Relaxed structures from a DFT study of these cases:
- a 2-atom Al cluster on monolayer MoSe2
- a single Al adatom on monolayer MoSe2
- a 3-atom Al cluster on monolayer MoSe2
- a 4-atom Al cluster on monolayer MoSe2
- a 5-atom Al cluster on monolayer MoSe2
- a 6-atom Al cluster on monolayer MoSe2

They can include metastable forms and reference structures, such as a clean host or a free molecule. Learned potentials proposed many of the starting structures, and made any amorphous part.

A slab (Al5Mo16Se32, net moment 1 μB), relaxed in r2SCAN+rVV10:
53
Lattice="13.2152 0 0 6.6076 11.4447 0 0 0 21.8" pbc="T T F"
Se 4.949 0.95 2.011
Se 1.647 0.956 2.029
Se 8.258 0.957 2.004
Se 11.576 0.951 2.018
Se 3.303 3.796 2.011
Se 6.608 3.797 1.982
Se 9.928 3.803 1.995
Se 13.223 3.802 2.02
Se 4.942 6.677 1.96
Se 8.275 6.677 1.988
Se 11.564 6.674 2.002
Se 14.845 6.677 1.982
Se 13.208 9.543 2.004
Se 6.621 9.554 1.995
Se 9.922 9.552 2
Se 16.498 9.557 1.972
Mo 6.599 5.713 3.612
Mo 16.497 5.73 3.63
Mo 8.277 8.595 3.648
Mo 14.869 8.583 3.647
Mo 18.152 8.604 3.608
Mo 3.303 -0.001 3.679
Mo 6.605 0.005 3.665
Mo 1.653 2.856 3.684
Mo 4.968 2.852 3.668
Mo 8.276 2.87 3.651
Mo 11.565 2.857 3.673
Mo 9.923 5.699 3.653
Mo 13.216 5.722 3.662
Mo 11.559 8.584 3.662
Mo 6.609 11.44 3.686
Mo 16.517 11.441 3.658
Se 4.943 6.693 5.235
Se 4.962 0.947 5.339
Se 11.555 0.949 5.333
Se 8.262 0.959 5.318
Se 3.327 3.841 5.332
Se 6.612 3.845 5.312
Se 9.915 3.812 5.335
Se 13.211 3.819 5.334
Se 8.245 6.672 5.286
Se 11.562 6.672 5.319
Se 14.865 6.682 5.314
Se 6.597 9.5 5.314
Se 9.918 9.533 5.332
Se 13.221 9.534 5.314
Se 16.517 9.533 5.309
Se 1.652 0.948 5.35
Al 5.153 6.709 7.73
Al 7.871 6.631 7.841
Al 6.643 4.333 7.911
Al 4.061 4.329 7.992
Al 6.603 8.987 8.063

A slab (Al5Mo16Se32, net moment 1 μB), relaxed in r2SCAN+rVV10:
53
Lattice="13.2152 0 0 6.6076 11.4447 0 0 0 21.8" pbc="T T F"
Se 8.264 0.938 1.99
Se 11.564 0.948 1.991
Se 1.651 0.956 1.995
Se 4.951 0.951 1.982
Se 3.3 3.821 2.001
Se 6.598 3.827 1.991
Se 9.922 3.821 2
Se 13.221 3.819 1.997
Se 4.955 6.679 2.011
Se 8.254 6.68 1.992
Se 11.57 6.679 1.997
Se 14.87 6.677 2.015
Se 6.607 9.538 1.997
Se 9.912 9.537 1.994
Se 13.219 9.531 2
Se 16.522 9.534 2.011
Mo 3.306 0.001 3.649
Mo 6.591 0.001 3.646
Mo 4.95 2.847 3.646
Mo 11.58 2.845 3.645
Mo 8.247 2.853 3.624
Mo 9.907 5.745 3.645
Mo 8.259 8.589 3.649
Mo 0.002 -0.001 3.651
Mo 9.922 0.001 3.664
Mo 1.651 2.86 3.657
Mo 3.309 5.721 3.669
Mo 6.612 5.73 3.665
Mo 13.211 5.72 3.664
Mo 4.965 8.588 3.666
Mo 11.562 8.584 3.656
Mo 14.868 8.588 3.668
Se 1.656 0.952 5.311
Se 4.951 0.951 5.319
Se 8.245 0.961 5.307
Se 11.563 0.964 5.325
Se 3.307 3.804 5.32
Se 6.609 3.798 5.308
Se 9.889 3.801 5.329
Se 13.215 3.807 5.319
Se 4.961 6.68 5.331
Se 8.269 6.673 5.322
Se 11.557 6.681 5.319
Se 14.866 6.675 5.323
Se 6.617 9.544 5.32
Se 9.912 9.543 5.311
Se 13.207 9.543 5.319
Se 16.525 9.539 5.328
Al 10.207 2.406 7.691
Al 8.729 4.867 7.716
Al 7.85 1.076 7.916
Al 6.468 3.381 7.909
Al 8.599 3.087 9.591

A slab (Al5Mo16Se32, net moment 1 μB), relaxed in r2SCAN+rVV10:
53
Lattice="13.2152 0 0 6.6076 11.4447 0 0 0 21.8" pbc="T T F"
Se 1.657 0.956 2.001
Se 4.95 0.956 2.001
Se 8.242 0.967 1.976
Se 11.573 0.962 2.003
Se 3.303 3.816 2.015
Se 6.602 3.819 2.002
Se 9.914 3.826 1.987
Se 13.219 3.82 2.004
Se 4.955 6.669 2.005
Se 8.258 6.675 1.999
Se 11.563 6.676 2.003
Se 14.868 6.672 2.004
Se 6.615 9.53 1.987
Se 9.911 9.537 2.002
Se 13.215 9.536 2.003
Se 16.523 9.512 1.974
Mo 8.27 2.877 3.649
Mo 16.497 11.425 3.598
Mo 3.303 0 3.662
Mo 6.601 0.007 3.651
Mo 4.958 2.857 3.667
Mo 11.554 2.891 3.655
Mo 14.862 2.859 3.667
Mo 6.613 5.725 3.662
Mo 9.908 5.723 3.658
Mo 13.215 5.724 3.664
Mo 16.517 5.726 3.669
Mo 4.97 8.586 3.653
Mo 8.258 8.58 3.656
Mo 11.559 8.58 3.658
Mo 14.874 8.577 3.655
Mo 6.627 11.421 3.651
Se 1.649 0.947 5.323
Se 4.953 0.95 5.326
Se 11.542 0.939 5.269
Se 8.269 0.958 5.306
Se 3.305 3.814 5.324
Se 6.619 3.812 5.323
Se 9.905 3.819 5.328
Se 13.212 3.82 5.324
Se 4.96 6.685 5.324
Se 8.262 6.678 5.323
Se 11.559 6.675 5.319
Se 14.865 6.68 5.33
Se 6.61 9.532 5.325
Se 9.908 9.535 5.318
Se 13.221 9.54 5.313
Se 16.526 9.543 5.32
Al 11.41 0.596 7.79
Al 8.702 1.549 7.834
Al 17.183 9.459 7.903
Al 14.637 10.294 7.958
Al 9.775 0.032 9.64

A slab (Al5Mo16Se32, net moment 1 μB), relaxed in PBEsol:
53
Lattice="13.0708 0 0 6.5354 11.3196 0 0 0 21.5617" pbc="T T F"
Se 6.533 3.756 1.941
Se 9.817 3.76 1.949
Se 4.888 6.601 1.914
Se 8.185 6.604 1.938
Se 14.685 6.603 1.936
Se 6.549 9.451 1.944
Se 9.816 9.451 1.948
Se 16.316 9.454 1.924
Se 1.628 0.945 1.982
Se 4.894 0.943 1.968
Se 8.167 0.947 1.96
Se 11.448 0.94 1.971
Se 3.268 3.754 1.966
Se 13.078 3.759 1.974
Se 11.44 6.602 1.954
Se 13.065 9.44 1.958
Mo 6.532 0.005 3.626
Mo 1.636 2.824 3.644
Mo 4.913 2.824 3.634
Mo 8.182 2.84 3.615
Mo 11.436 2.825 3.633
Mo 9.814 5.638 3.611
Mo 6.529 5.654 3.575
Mo 13.072 5.66 3.621
Mo 16.319 5.667 3.593
Mo 8.191 8.5 3.602
Mo 11.431 8.491 3.62
Mo 14.709 8.487 3.607
Mo 17.952 8.505 3.565
Mo 6.536 11.315 3.644
Mo 9.801 11.318 3.64
Mo 16.336 11.315 3.619
Se 4.893 6.623 5.205
Se 8.159 6.604 5.244
Se 1.632 0.935 5.317
Se 4.906 0.936 5.307
Se 8.172 0.948 5.285
Se 11.428 0.937 5.299
Se 3.285 3.8 5.298
Se 6.54 3.81 5.283
Se 9.803 3.773 5.303
Se 13.065 3.777 5.299
Se 11.436 6.6 5.283
Se 14.701 6.609 5.283
Se 6.526 9.391 5.276
Se 9.807 9.427 5.299
Se 13.077 9.428 5.28
Se 16.34 9.425 5.276
Al 5.168 6.678 7.695
Al 7.886 6.614 7.793
Al 4.089 4.268 7.923
Al 6.67 4.303 7.877
Al 6.602 8.989 7.97

A slab (Al5Mo16Se32, net moment 1 μB), relaxed in rev-vdW-DF2:
53
Lattice="13.2148 0 0 6.6074 11.4444 0 0 0 21.7994" pbc="T T F"
Se 4.944 6.679 1.947
Se 4.949 0.946 1.992
Se 1.647 0.955 2.011
Se 8.259 0.954 1.99
Se 11.573 0.951 2.004
Se 3.301 3.797 1.988
Se 6.609 3.798 1.968
Se 9.927 3.803 1.978
Se 13.221 3.804 2.004
Se 8.276 6.68 1.97
Se 11.565 6.676 1.987
Se 14.844 6.68 1.965
Se 13.209 9.542 1.991
Se 6.62 9.551 1.982
Se 9.922 9.551 1.983
Se 16.499 9.556 1.961
Mo 6.605 5.718 3.614
Mo 16.495 5.73 3.626
Mo 8.28 8.591 3.65
Mo 18.149 8.601 3.615
Mo 6.604 0.005 3.666
Mo 4.963 2.849 3.661
Mo 1.655 2.858 3.682
Mo 8.276 2.868 3.652
Mo 11.562 2.858 3.674
Mo 9.921 5.701 3.651
Mo 13.216 5.725 3.662
Mo 11.557 8.584 3.663
Mo 14.87 8.581 3.651
Mo 6.61 11.441 3.684
Mo 9.912 11.443 3.678
Mo 16.516 11.44 3.662
Se 8.261 0.96 5.335
Se 11.556 0.95 5.349
Se 3.323 3.839 5.335
Se 6.608 3.841 5.318
Se 13.212 3.82 5.348
Se 4.945 6.687 5.256
Se 8.245 6.671 5.303
Se 11.561 6.672 5.334
Se 14.866 6.68 5.333
Se 6.598 9.501 5.326
Se 13.22 9.534 5.332
Se 16.517 9.532 5.33
Se 4.96 0.949 5.354
Se 1.654 0.951 5.364
Se 9.911 3.815 5.352
Se 9.917 9.534 5.351
Al 5.176 6.642 7.779
Al 6.652 4.254 7.945
Al 7.949 6.562 7.9
Al 3.997 4.217 8.127
Al 6.651 8.939 8.117

A slab (Al5Mo16Se32, net moment 1 μB), relaxed in PBEsol:
53
Lattice="13.0708 0 0 6.5354 11.3196 0 0 0 21.5617" pbc="T T F"
Se 4.893 0.937 1.926
Se 8.177 0.925 1.934
Se 11.438 0.936 1.947
Se 6.524 3.789 1.936
Se 9.819 3.783 1.947
Se 8.164 6.608 1.947
Se 1.63 0.943 1.952
Se 3.261 3.781 1.951
Se 13.077 3.777 1.953
Se 4.9 6.607 1.967
Se 11.443 6.607 1.954
Se 14.707 6.605 1.971
Se 6.536 9.433 1.955
Se 9.801 9.429 1.953
Se 13.074 9.423 1.952
Se 16.341 9.43 1.967
Mo 3.271 0.002 3.609
Mo 6.519 0.005 3.595
Mo 9.811 0.003 3.624
Mo 1.634 2.829 3.619
Mo 4.896 2.812 3.594
Mo 8.16 2.823 3.568
Mo 11.451 2.815 3.606
Mo 3.273 5.657 3.63
Mo 6.542 5.667 3.624
Mo 9.796 5.68 3.607
Mo 13.066 5.657 3.627
Mo 4.912 8.496 3.629
Mo 8.167 8.491 3.616
Mo 11.436 8.491 3.619
Mo 14.705 8.495 3.631
Mo 6.535 11.317 3.616
Se 1.639 0.941 5.279
Se 4.906 0.946 5.287
Se 8.153 0.964 5.271
Se 11.43 0.956 5.298
Se 6.545 3.748 5.268
Se 3.28 3.758 5.286
Se 9.778 3.76 5.282
Se 13.071 3.765 5.286
Se 4.907 6.604 5.297
Se 8.177 6.59 5.301
Se 11.43 6.607 5.287
Se 14.703 6.602 5.29
Se 6.544 9.438 5.292
Se 9.803 9.44 5.279
Se 16.342 9.438 5.297
Se 13.064 9.451 5.286
Al 9.915 2.148 7.595
Al 8.447 4.676 7.552
Al 7.533 0.867 7.819
Al 6.168 3.183 7.803
Al 8.353 2.976 9.476

A slab (Al5Mo16Se32, net moment 1 μB), relaxed in rev-vdW-DF2:
53
Lattice="13.2148 0 0 6.6074 11.4444 0 0 0 21.7994" pbc="T T F"
Se 8.265 0.938 1.971
Se 11.563 0.948 1.977
Se 1.65 0.955 1.982
Se 4.949 0.951 1.963
Se 3.299 3.821 1.985
Se 6.598 3.827 1.972
Se 9.924 3.822 1.979
Se 13.22 3.819 1.984
Se 4.954 6.678 1.996
Se 8.254 6.679 1.977
Se 11.569 6.678 1.984
Se 14.869 6.677 2.001
Se 6.607 9.537 1.982
Se 9.912 9.535 1.981
Se 13.217 9.529 1.984
Se 16.52 9.534 1.995
Mo 3.307 0.002 3.649
Mo 6.59 0.003 3.641
Mo 4.95 2.845 3.643
Mo 11.576 2.847 3.647
Mo 8.252 2.856 3.619
Mo 9.906 5.741 3.647
Mo 9.92 0 3.663
Mo 1.651 2.86 3.659
Mo 3.309 5.721 3.67
Mo 6.612 5.729 3.664
Mo 13.211 5.72 3.666
Mo 4.965 8.588 3.667
Mo 8.258 8.587 3.651
Mo 11.562 8.583 3.658
Mo 14.868 8.588 3.669
Mo 6.609 11.442 3.652
Se 1.656 0.951 5.328
Se 4.955 0.952 5.335
Se 8.244 0.968 5.32
Se 11.56 0.962 5.339
Se 3.31 3.803 5.336
Se 6.615 3.795 5.322
Se 9.889 3.803 5.335
Se 13.213 3.808 5.336
Se 4.961 6.679 5.346
Se 8.266 6.671 5.338
Se 11.556 6.679 5.336
Se 14.865 6.675 5.34
Se 6.616 9.542 5.338
Se 9.911 9.543 5.328
Se 13.208 9.548 5.334
Se 16.524 9.54 5.345
Al 10.129 2.223 7.748
Al 8.6 4.82 7.765
Al 7.692 0.955 7.949
Al 6.318 3.291 7.952
Al 8.578 3.044 9.65

A slab (Al6Mo16Se32, net moment 2 μB), relaxed in r2SCAN+rVV10:
54
Lattice="13.2152 0 0 6.6076 11.4447 0 0 0 21.8" pbc="T T F"
Se 6.617 3.802 1.919
Se 4.954 0.941 1.999
Se 8.267 0.935 1.993
Se 11.57 0.948 2.011
Se 1.644 0.952 2
Se 3.296 3.813 1.998
Se 9.931 3.819 1.992
Se 13.213 3.807 2.019
Se 4.947 6.694 1.993
Se 8.271 6.686 1.998
Se 11.571 6.684 2.012
Se 14.856 6.682 2.006
Se 9.916 9.538 2
Se 13.213 9.533 2.013
Se 16.518 9.54 2.008
Se 6.603 9.55 1.998
Mo 4.992 2.876 3.613
Mo 8.246 2.869 3.609
Mo 6.603 5.679 3.596
Mo 1.649 2.841 3.667
Mo 11.562 2.843 3.668
Mo 9.921 5.725 3.661
Mo 13.214 5.722 3.673
Mo 16.507 5.732 3.652
Mo 8.25 8.61 3.652
Mo 11.56 8.586 3.674
Mo 14.869 8.584 3.67
Mo 18.177 8.607 3.664
Mo 6.612 11.441 3.67
Mo 9.891 11.441 3.654
Mo 13.215 11.44 3.663
Mo 16.531 11.438 3.663
Se 1.656 0.946 5.336
Se 11.568 0.942 5.332
Se 4.947 0.971 5.313
Se 8.238 0.978 5.32
Se 3.334 3.82 5.306
Se 6.627 3.813 5.296
Se 9.878 3.824 5.316
Se 13.214 3.805 5.325
Se 4.968 6.654 5.295
Se 8.236 6.673 5.297
Se 11.562 6.676 5.332
Se 14.864 6.679 5.327
Se 6.613 9.538 5.333
Se 9.902 9.544 5.33
Se 13.216 9.54 5.334
Se 16.52 9.54 5.334
Al 6.92 2.087 7.646
Al 8.244 4.295 7.57
Al 4.424 3.543 7.692
Al 5.72 5.781 7.664
Al 4.613 0.897 7.918
Al 8.14 6.877 7.905

A slab (Al6Mo16Se32), relaxed in r2SCAN+rVV10:
54
Lattice="13.2152 0 0 6.6076 11.4447 0 0 0 21.8" pbc="T T F"
Se 1.654 0.95 2.008
Se 4.951 0.951 2.003
Se 8.264 0.954 1.986
Se 11.56 0.955 2.008
Se 3.305 3.814 1.997
Se 6.605 3.811 1.988
Se 9.914 3.815 1.994
Se 13.219 3.818 2.008
Se 4.953 6.68 1.988
Se 8.263 6.675 1.986
Se 11.568 6.674 2.003
Se 14.865 6.674 1.986
Se 6.607 9.54 1.994
Se 9.911 9.54 1.986
Se 13.216 9.538 2.029
Se 16.52 9.543 2.002
Mo 8.258 2.86 3.646
Mo 6.607 5.722 3.641
Mo 9.902 5.718 3.649
Mo 16.517 5.725 3.647
Mo 4.963 8.579 3.649
Mo 8.261 8.582 3.645
Mo 6.62 0.023 3.654
Mo 9.896 0.008 3.66
Mo 1.657 2.861 3.66
Mo 4.955 2.869 3.65
Mo 11.56 2.866 3.66
Mo 13.229 5.73 3.66
Mo 11.537 8.584 3.654
Mo 14.881 8.56 3.654
Mo 6.605 11.44 3.66
Mo 9.911 11.426 3.66
Se 4.965 0.947 5.315
Se 1.652 0.95 5.317
Se 8.254 0.967 5.32
Se 11.56 0.956 5.317
Se 3.307 3.823 5.312
Se 6.61 3.825 5.305
Se 9.903 3.814 5.31
Se 13.219 3.817 5.318
Se 4.962 6.668 5.305
Se 8.25 6.674 5.304
Se 11.562 6.686 5.312
Se 14.879 6.676 5.322
Se 6.613 9.53 5.31
Se 9.903 9.524 5.32
Se 16.512 9.531 5.313
Se 13.216 9.538 5.419
Al 12.531 7.985 7.615
Al 14.914 9.724 7.618
Al 12.219 10.914 7.612
Al 14.147 8.243 9.573
Al 11.634 9.389 9.573
Al 13.876 10.993 9.573

A slab (Al6Mo16Se32, net moment 2 μB), relaxed in r2SCAN+rVV10:
54
Lattice="13.2152 0 0 6.6076 11.4447 0 0 0 21.8" pbc="T T F"
Se 3.311 3.828 1.917
Se 1.646 0.917 1.977
Se 4.967 0.942 1.987
Se 8.273 0.949 2.013
Se 11.556 0.949 2.012
Se 6.629 3.817 2.001
Se 9.904 3.811 2.022
Se 13.185 3.823 1.986
Se 4.984 6.693 2.003
Se 8.27 6.675 2.021
Se 11.552 6.675 2.012
Se 14.841 6.703 1.964
Se 6.606 9.534 2.017
Se 9.909 9.515 2.004
Se 13.215 9.545 2.013
Se 16.527 9.545 2.015
Mo 1.665 2.864 3.57
Mo 4.94 2.874 3.613
Mo 16.489 5.735 3.593
Mo 9.918 11.428 3.645
Mo 6.621 0.011 3.663
Mo 9.916 0 3.681
Mo 13.204 -0.001 3.667
Mo 8.26 2.841 3.676
Mo 11.557 2.85 3.67
Mo 6.627 5.712 3.672
Mo 9.914 5.719 3.683
Mo 13.221 5.734 3.654
Mo 8.257 8.584 3.679
Mo 11.562 8.582 3.67
Mo 14.873 8.582 3.66
Mo 18.171 8.598 3.676
Se 3.27 3.837 5.209
Se 8.263 0.947 5.35
Se 1.671 0.983 5.29
Se 4.923 0.979 5.306
Se 11.57 0.956 5.345
Se 6.575 3.805 5.329
Se 9.916 3.805 5.34
Se 13.253 3.801 5.308
Se 4.932 6.646 5.307
Se 8.265 6.677 5.342
Se 11.578 6.673 5.332
Se 14.875 6.668 5.313
Se 6.607 9.547 5.342
Se 9.916 9.537 5.329
Se 13.221 9.538 5.322
Se 16.514 9.536 5.337
Al 2.884 4.089 7.699
Al 4.253 1.741 7.828
Al 1.65 1.457 7.871
Al 4.751 5.973 7.866
Al 5.948 3.694 8.023
Al 13.362 3.678 7.953

A slab (Al6Mo16Se32), relaxed in r2SCAN+rVV10:
54
Lattice="13.2152 0 0 6.6076 11.4447 0 0 0 21.8" pbc="T T F"
Se 4.939 0.944 1.895
Se 9.893 9.478 1.949
Se 1.606 0.971 1.985
Se 8.315 0.972 1.971
Se 11.571 0.954 2.032
Se 3.277 3.847 1.981
Se 6.628 3.847 1.977
Se 9.94 3.829 2.008
Se 13.196 3.832 2.016
Se 4.954 6.696 2.036
Se 8.248 6.67 2.03
Se 11.566 6.659 2.014
Se 14.877 6.674 2.034
Se 6.596 9.54 2.037
Se 13.227 9.49 1.973
Se 16.53 9.536 2.036
Mo 6.615 -0.001 3.538
Mo 4.954 2.854 3.57
Mo 8.276 2.879 3.64
Mo 11.547 8.581 3.646
Mo 9.895 11.393 3.56
Mo 9.921 0.002 3.687
Mo 13.213 0.001 3.694
Mo 11.567 2.862 3.687
Mo 14.857 2.886 3.651
Mo 3.32 5.728 3.691
Mo 6.59 5.723 3.686
Mo 9.914 5.722 3.679
Mo 13.216 5.727 3.688
Mo 8.264 8.586 3.674
Mo 14.871 8.585 3.684
Mo 18.171 8.59 3.707
Se 4.952 0.911 5.15
Se 1.712 0.954 5.3
Se 8.207 0.958 5.287
Se 6.583 3.748 5.294
Se 3.33 3.761 5.296
Se 9.905 3.816 5.335
Se 13.222 3.818 5.343
Se 8.257 6.678 5.337
Se 11.56 6.698 5.337
Se 9.925 9.561 5.311
Se 13.196 9.6 5.294
Se 11.566 0.956 5.362
Se 4.956 6.676 5.367
Se 14.869 6.683 5.351
Se 6.624 9.545 5.357
Se 16.506 9.548 5.36
Al 4.785 0.46 7.568
Al 7.758 0.772 7.838
Al 6.214 2.877 7.786
Al 3.579 3.082 7.902
Al 1.989 0.944 7.963
Al 13.169 9.817 7.955

A slab (Al6Mo16Se32), relaxed in r2SCAN+rVV10:
54
Lattice="13.2152 0 0 6.6076 11.4447 0 0 0 21.8" pbc="T T F"
Se 1.653 0.95 2.006
Se 4.951 0.952 2
Se 8.263 0.954 1.987
Se 11.559 0.954 2.006
Se 3.303 3.813 1.994
Se 6.605 3.812 1.987
Se 9.913 3.814 1.994
Se 13.217 3.818 2.006
Se 4.954 6.679 1.987
Se 8.263 6.675 1.988
Se 11.567 6.673 2.001
Se 14.866 6.673 1.987
Se 6.607 9.539 1.994
Se 9.91 9.539 1.988
Se 13.215 9.537 2.027
Se 16.52 9.542 2
Mo 4.955 2.869 3.65
Mo 8.258 2.861 3.646
Mo 3.305 5.724 3.646
Mo 6.608 5.723 3.643
Mo 9.905 5.718 3.65
Mo 4.962 8.58 3.65
Mo 8.26 8.582 3.646
Mo 6.618 0.022 3.653
Mo 9.899 0.005 3.66
Mo 1.657 2.862 3.659
Mo 11.56 2.865 3.66
Mo 13.227 5.731 3.66
Mo 11.54 8.581 3.654
Mo 14.882 8.565 3.653
Mo 6.605 11.44 3.66
Mo 9.913 11.43 3.66
Se 4.963 0.948 5.315
Se 1.652 0.95 5.317
Se 8.253 0.962 5.32
Se 11.56 0.955 5.317
Se 3.307 3.822 5.311
Se 6.61 3.823 5.306
Se 9.903 3.814 5.312
Se 13.218 3.817 5.317
Se 4.962 6.67 5.306
Se 8.251 6.674 5.306
Se 11.565 6.685 5.316
Se 14.879 6.678 5.32
Se 6.611 9.531 5.312
Se 9.907 9.527 5.321
Se 16.51 9.534 5.315
Se 13.216 9.537 5.423
Al 12.731 7.892 7.591
Al 14.87 9.94 7.614
Al 12.036 10.785 7.593
Al 11.635 9.175 9.53
Al 14.276 8.365 9.564
Al 13.66 11.05 9.569

A slab (Al6Mo16Se32), relaxed in r2SCAN+rVV10:
54
Lattice="13.2152 0 0 6.6076 11.4447 0 0 0 21.8" pbc="T T F"
Se 1.649 0.951 1.999
Se 4.952 0.953 1.987
Se 8.261 0.957 1.988
Se 11.564 0.951 1.988
Se 3.305 3.817 1.987
Se 6.608 3.816 1.994
Se 9.91 3.819 2
Se 13.215 3.814 2.027
Se 4.954 6.672 2.007
Se 8.263 6.676 2.006
Se 11.56 6.677 1.988
Se 14.872 6.675 1.999
Se 6.605 9.54 2.006
Se 9.909 9.537 1.994
Se 13.217 9.534 1.988
Se 16.52 9.536 1.994
Mo 6.608 0 3.643
Mo 9.911 0.001 3.647
Mo 4.955 2.86 3.646
Mo 11.565 8.584 3.647
Mo 14.868 8.591 3.649
Mo 9.918 11.441 3.649
Mo 13.205 0.009 3.66
Mo 11.549 2.843 3.653
Mo 1.676 2.858 3.653
Mo 8.253 2.858 3.65
Mo 3.301 5.709 3.66
Mo 6.61 5.718 3.66
Mo 9.924 5.727 3.66
Mo 13.207 5.745 3.652
Mo 8.263 8.588 3.659
Mo 18.166 8.584 3.66
Se 8.253 0.948 5.307
Se 1.65 0.962 5.315
Se 4.964 0.952 5.306
Se 11.553 0.956 5.321
Se 3.307 3.805 5.32
Se 6.603 3.808 5.312
Se 9.92 3.813 5.316
Se 4.955 6.673 5.317
Se 8.263 6.678 5.317
Se 11.571 6.684 5.32
Se 14.86 6.669 5.316
Se 6.605 9.54 5.317
Se 9.919 9.537 5.311
Se 13.213 9.545 5.306
Se 16.515 9.544 5.312
Se 13.216 3.817 5.421
Al 13.64 2.148 7.593
Al 11.567 4.288 7.579
Al 14.456 5.001 7.601
Al 12.071 2.692 9.531
Al 12.803 5.349 9.544
Al 14.742 3.389 9.562

A slab (Al6Mo16Se32, net moment 2 μB), relaxed in PBEsol:
54
Lattice="13.0708 0 0 6.5354 11.3196 0 0 0 21.5617" pbc="T T F"
Se 1.63 0.906 1.929
Se 4.913 0.933 1.947
Se 3.281 3.784 1.875
Se 13.041 3.783 1.935
Se 14.682 6.63 1.917
Se 8.182 0.941 1.971
Se 11.429 0.938 1.958
Se 6.554 3.774 1.959
Se 9.79 3.771 1.973
Se 4.93 6.617 1.958
Se 8.177 6.602 1.975
Se 11.425 6.603 1.964
Se 6.534 9.428 1.965
Se 9.801 9.412 1.958
Se 13.072 9.44 1.97
Se 16.344 9.441 1.967
Mo 1.648 2.835 3.53
Mo 6.549 0.01 3.627
Mo 9.81 0.001 3.639
Mo 13.059 -0.001 3.62
Mo 4.884 2.845 3.585
Mo 8.168 2.813 3.64
Mo 11.428 2.819 3.622
Mo 6.555 5.647 3.635
Mo 9.806 5.656 3.642
Mo 13.079 5.673 3.61
Mo 16.307 5.666 3.557
Mo 8.165 8.492 3.637
Mo 11.436 8.488 3.63
Mo 14.712 8.486 3.622
Mo 17.972 8.505 3.632
Mo 9.809 11.304 3.607
Se 3.232 3.792 5.193
Se 8.176 0.935 5.316
Se 1.647 0.976 5.251
Se 4.87 0.966 5.275
Se 11.448 0.95 5.308
Se 6.502 3.765 5.305
Se 9.814 3.764 5.306
Se 13.107 3.759 5.262
Se 4.875 6.578 5.264
Se 8.175 6.606 5.308
Se 11.454 6.598 5.296
Se 14.714 6.586 5.287
Se 6.534 9.445 5.305
Se 9.808 9.432 5.296
Se 13.078 9.431 5.289
Se 16.335 9.434 5.302
Al 2.693 4.11 7.662
Al 1.452 1.409 7.811
Al 4.057 1.747 7.755
Al 4.661 5.893 7.804
Al 13.048 3.642 7.876
Al 5.854 3.613 8

A slab (Al6Mo16Se32, net moment 2 μB), relaxed in rev-vdW-DF2:
54
Lattice="13.2148 0 0 6.6074 11.4444 0 0 0 21.7994" pbc="T T F"
Se 3.312 3.825 1.911
Se 1.646 0.922 1.965
Se 4.965 0.944 1.975
Se 8.272 0.949 1.996
Se 11.555 0.948 1.99
Se 6.625 3.816 1.984
Se 9.903 3.813 2.002
Se 13.189 3.823 1.972
Se 4.978 6.689 1.987
Se 8.268 6.676 2.002
Se 11.553 6.677 1.994
Se 14.846 6.7 1.951
Se 6.606 9.533 1.997
Se 9.909 9.518 1.988
Se 13.216 9.543 1.999
Se 16.525 9.544 1.997
Mo 1.667 2.867 3.582
Mo 4.941 2.876 3.622
Mo 16.488 5.728 3.602
Mo 9.917 11.428 3.647
Mo 6.621 0.01 3.663
Mo 9.916 0 3.677
Mo 8.259 2.843 3.673
Mo 11.554 2.848 3.664
Mo 6.626 5.712 3.669
Mo 9.914 5.719 3.679
Mo 13.223 5.737 3.652
Mo 8.256 8.585 3.677
Mo 11.562 8.583 3.67
Mo 14.874 8.58 3.661
Mo 18.17 8.597 3.672
Mo 19.808 11.443 3.663
Se 3.276 3.832 5.249
Se 1.666 0.979 5.305
Se 4.929 0.974 5.32
Se 6.58 3.807 5.343
Se 13.247 3.802 5.314
Se 4.934 6.65 5.316
Se 11.576 6.674 5.345
Se 14.874 6.665 5.336
Se 9.915 9.537 5.346
Se 13.222 9.537 5.338
Se 8.264 0.947 5.362
Se 11.568 0.956 5.358
Se 9.916 3.806 5.352
Se 8.264 6.677 5.356
Se 6.606 9.546 5.355
Se 16.515 9.537 5.352
Al 2.818 4.138 7.782
Al 4.177 1.766 7.871
Al 1.546 1.318 7.951
Al 13.311 3.619 7.995
Al 4.805 5.952 7.953
Al 6.044 3.627 8.129

A slab (Al6Mo16Se32), relaxed in PBEsol:
54
Lattice="13.0708 0 0 6.5354 11.3196 0 0 0 21.5617" pbc="T T F"
Se 4.899 0.943 1.947
Se 8.173 0.942 1.948
Se 3.267 3.773 1.95
Se 6.536 3.769 1.942
Se 9.804 3.772 1.949
Se 4.897 6.605 1.942
Se 8.173 6.606 1.941
Se 11.439 6.6 1.945
Se 14.702 6.601 1.947
Se 6.535 9.435 1.949
Se 9.803 9.437 1.946
Se 16.339 9.436 1.947
Se 1.638 0.943 1.961
Se 11.434 0.941 1.961
Se 13.07 3.777 1.961
Se 13.07 9.433 1.977
Mo 6.535 0.021 3.613
Mo 1.639 2.834 3.62
Mo 4.903 2.831 3.609
Mo 8.168 2.832 3.609
Mo 11.431 2.832 3.62
Mo 3.269 5.66 3.609
Mo 6.535 5.66 3.601
Mo 9.803 5.66 3.608
Mo 13.068 5.672 3.62
Mo 4.903 8.488 3.608
Mo 8.168 8.489 3.607
Mo 11.418 8.477 3.612
Mo 14.723 8.479 3.613
Mo 6.536 11.314 3.62
Mo 9.813 11.315 3.62
Mo 16.33 11.313 3.621
Se 1.637 0.942 5.283
Se 4.91 0.94 5.291
Se 8.161 0.939 5.29
Se 11.435 0.941 5.282
Se 3.274 3.777 5.277
Se 6.535 3.783 5.272
Se 9.797 3.778 5.277
Se 13.07 3.777 5.282
Se 4.91 6.599 5.272
Se 8.162 6.599 5.271
Se 11.435 6.612 5.29
Se 14.704 6.613 5.29
Se 6.536 9.426 5.277
Se 9.811 9.427 5.289
Se 16.332 9.426 5.29
Se 13.069 9.431 5.363
Al 13.104 7.709 7.524
Al 11.558 10.29 7.514
Al 14.573 10.327 7.511
Al 11.711 8.634 9.481
Al 14.467 8.683 9.487
Al 13.055 11.034 9.469
